Computed values

With GGA-PBEsol, we obtain for tetragonal Sc₂TiMnSi₂(001) (#115) (21.1 Å thick film) a surface energy per unit area of 1.20 J m⁻².
Calculations on monoclinic lutetium tantalate(001) (#12) (13.4 Å thick film) with MS1 (remark: doubtful: it includes the strain energy of another functional's geometry) yield a surface energy per unit area of 1.20 J m⁻².